Simulation summary

When the CH3CCH2* + O* → CH3CCH* + OH* step on the (110) surface of W is calculated with harmonic transition-state theory on rev-vdW-DF2 (remark: this method missed its lab check on barriers; a lower path, on which other bonds change too, may exist), the log10 of the forward rate constant in s⁻¹ (200 °C, per site at unit coverages) is 0.2, the log10 of the forward rate constant in s⁻¹ (300 °C, per site at unit coverages) is 2.5, the log10 of the forward rate constant in s⁻¹ (400 °C, per site at unit coverages) is 4.1 and the log10 of the backward rate constant in s⁻¹ (300 °C, per site at unit coverages) is 1.8.
We ran r²SCAN+rVV10 on the etch step (*Ge)2(*GeF)SiF + HF(g) → (*Ge)2SiF2 + *GeHF (HF breaking the Si-Ge dimer bond; Ge in place of three of the site's Si neighbours) on Si(100)-(2×1), with one F on each dimer atom (1.18 nm² cell) (remark: this method missed its lab check on barriers) and found that its activation barrier (from the adsorbed state) is 1.38 eV, its transition-state energy (relative to the separated reactants) is 0.89 eV and its reverse barrier is 2.57 eV.
We ran B3LYP-D4/C-PCM with 12 explicit outer waters on aqueous [Ge(HO2)2(OH)3]⁻ (trigonal bipyramidal, singlet, ligand bound by 2 O, protonated at O ×2; ligand, in any protonation state: peroxide) and found that its mean bond length from Ge to the ligand's O is 1.932 Å, its mean bond length from Ge to hydroxide is 1.809 Å, its number of hydrogen bonds donated to the outer waters is 5 and its number of hydrogen bonds accepted from the outer waters is 6.
We ran r²SCAN+rVV10//rev-vdW-DF2 on the reaction AlFI2* → AlI2* + F* on Al/Ir-terminated IrAl(110) (remark: this method puts whole depositions too far uphill) and found that its reaction energy (each species adsorbed separately) is 1.55 eV.
When a pair of neutral O and K atoms in vacuum (lowest-energy spin-unrestricted solution found) is calculated with scalar-relativistic r²SCAN, the expectation value of S² (0.1 Å apart) is 3.75, the expectation value of S² (0.125 Å apart) is 3.75, the expectation value of S² (0.15 Å apart) is 3.75, the expectation value of S² (0.2 Å apart) is 3.75, the expectation value of S² (0.25 Å apart) is 3.75 and the expectation value of S² (0.3 Å apart) is 3.75.
When the gas-phase silylation InCl3 + SiH2Cl2 → In(SiHCl2)Cl2 + HCl is calculated with r²SCAN-D4//ωB97X-D3(BJ) (remark: not checked against measurements), the activation enthalpy at 298 K (from separated reactants, singlet path) is 127.7 kJ/mol.
We ran r²SCAN+rVV10 with HSE06 band edges on P on Sb's site in AlSb (F-43m) and found that its only stable charge is 0.00 e.
We ran ωB97M-V/SMD//B3LYP-D4 on the aqueous cleavage of the Si-Si bond of SiH2(OH)-SiH2SiH3 (a cluster model of silicon) by F⁻ (3 further explicit waters, etchant at 1 mol/L, associative path) (remark: this method missed its lab check; the change with temperature is unreliable) and found that its Gibbs energy barrier at 80 °C (largest rise from the reactants or any minimum reached first) is 56.3 kJ/mol and its log10 of the Eyring rate per bond in s⁻¹ (80 °C, 1 mol/L of etchant) is 4.5.
When cleavage of hydrogen from surface-bound CH2C(CH2)N, with CH2C(CH)N and H both staying adsorbed, on θ-CuAl2(001) terminated by aluminum is calculated with RPBE//rev-vdW-DF2 (remark: the surface itself rearranges), the activation barrier from the adsorbed reactant is 2.09 eV.
When the reaction In* + F* + HCl(g) → InCl* + HF(g) at a top In atom (originally bonded to 3 O and 3 F) on fluorine-terminated bixbyite-type In2O3(111) with a F surface density of 3.4 nm⁻² (1.78 nm² slab cell) is calculated with HSE06-D3(BJ)//r²SCAN+rVV10 (remark: not checked against measurements), the reaction energy of the ligand's uptake is -0.57 eV.
We ran LDA on r²SCAN+rVV10 geometries on a wurtzite-type Zn0.67Mg0.33O(0001) capacitor with Nb-terminated NbN(111) electrodes at zero bias (monodomain film with 8 cation planes, chemically ordered with the minority cation in zigzag chains, lattice mismatch taken up by straining the rocksalt NbN) (remark: not checked against measurements; an interface reacted; carriers spilled into the film in r2SCAN+rVV10, so barriers and fields reflect a pinned band edge, not the interface) and found that its out-of-plane electric field in the film (negative if it opposes the polarization) is -3.7 MV/cm.
We ran HSE06 on a Si dangling bond (backed by three Si, a centre of the Pb family) with added OH near the interface of SiO2/Si(001) (model 3) (distance from interface 1 into the Si: 0.9 Å) (remark: one site in one model; the site was built around H, so may be tight; a lower structure may be missing; includes a wider rearrangement of the stack; not checked against measurements) and found that its passivation reaction energy (negative if exothermic) exchanging atoms with O2 molecules and H2 molecules (Fermi level at mid-gap of Si) is -4.78 eV and its passivation reaction energy (negative if exothermic) from H2O, releasing 1/2 H2 (Fermi level at mid-gap of Si) is -2.17 eV.